With HSE06 hybrid DFT, we obtain for BaMgAuSiGe (space group C222<sub>1</sub>) (remark: doubtful: it includes the strain energy of another functional's geometry) a formation energy of -0.50 eV per atom. Calculations on Sr3Cu2Sn4 (space group C2/m) with r2SCAN meta-GGA yield a formation energy of -0.55 eV per atom. Calculations on CdZn<sub>3</sub>S<sub>3</sub>Se (space group Pma2) with r2SCAN meta-GGA yield a calculated width of the largest electronic gap close to E<sub>F</sub> of 2.032 eV and a calculated energy separation between the highest filled and lowest empty states of 2.032 eV. Calculations on a substitutional lead impurity at the tin site (PbSn) in SnGe<sub>2</sub>Si<sub>5</sub> (space group Amm2) (1/4 substitution) with PET-MAD-S 1.6 (machine-learned potential) yield a ΔE<sub>sub</sub> of 0.70 eV. Calculations on Nb substituting for Ti in Ti2Rh (space group I4/mmm) (5.56% Nb) with HSE06 hybrid DFT yield a DOS within ~0.4 eV of E<sub>F</sub> of 0.344 states/eV per atom. With GGA-PBEsol, we obtain for TaNbPd<sub>6</sub> (space group P-6m2) a longitudinal sound velocity v<sub>l</sub> (polycrystalline) of 5.328 km/s, a speed of sound (shear waves, polycrystal) of 2.755 km/s and a Debye temperature (elastic) of 372.5 K. With GAM, we obtain for the (010) surface of ZrPd2Si2 (space group Cmc21) (22.4 Å film) a DOS within ~0.2 eV of E<sub>F</sub> of 0.453 states/eV per atom. With GGA-PBEsol, we obtain for Co<sub>6</sub>Pd (space group P-3m1) a bulk modulus B of 236 GPa. Calculations on a neutral vacant boron site (VB) in Al<sub>3</sub>B<sub>2</sub>As<sub>5</sub> (space group I-4m2) (simulation box of 50 atoms) with GGA-PBEsol yield a calculated width of the largest electronic gap close to E<sub>F</sub> of 0.316 eV and a calculated energy separation between the highest filled and lowest empty states of 0.000 eV. With HSE06 hybrid DFT, we obtain for the (110) surface of fergusonite LaNbO4 (space group C2/c) (4.9 Å film) an ionization energy of 7.84 eV. With mBEEF, we obtain for Rb<sub>2</sub>SrSe<sub>2</sub>O<sub>8</sub> (space group R-3m) an electron band mass of 0.57 m₀. Calculations on a substitutional magnesium impurity at the zirconium site (MgZr) in BZO (BaZrO<sub>3</sub>) (space group I4/mcm) (1/8 substitution) with GGA-PBEsol yield a unit-cell parameter a of 5.900 Å, a cell parameter along the c axis of 8.358 Å, an average bond length at the dopant site (6 nearest neighbors) of 2.108 Å and a relative variation of the volume per atom of -0.174 %. Calculations on copper(II) molybdate-III (space group P-1) with DFT-LDA (remark: not the ground state) yield a DOS within ~0.4 eV of E<sub>F</sub> of 0.358 states/eV per atom and a largest local spin magnetic moment μ<sub>spin</sub> of 0.000 μB. Calculations on Ta<sub>12</sub>OsRu<sub>3</sub> (space group I4/mmm) with r2SCAN meta-GGA yield a calculated E<sub>g</sub> of 0.00 eV. With r2SCAN meta-GGA, we obtain for a neutral Se-on-Pb antisite in La5Pb3Se (space group P63/mcm) (36-atom cell) a mean outward relaxation of the nearest neighbours around the defect of -0.026 Å and a maximum host-atom displacement Δr<sub>max</sub> of 0.082 Å. Calculations on a (11-20)-oriented surface of Fe<sub>6</sub>Co (space group R-3) (10.5 Å thick layer) with MACE-MPA-0 (machine-learned potential) yield a surface energy of 2.76 J m⁻².